formula & symmetry & method & volume [Å³ per atom] \\
\hline
Al7GaTe4Se4 & No. 160 & PBE+D3(BJ) & 27.3 \\